SevenNet-l3i5+D3(BJ) (machine-learned potential) gives Ba3HfTi2O9 [Amm2] an energy of formation of -3.28 eV/atom.
DFT-LDA predicts that Nb2S3Se [P3m1] has an energy of formation of -1.21 eV/atom.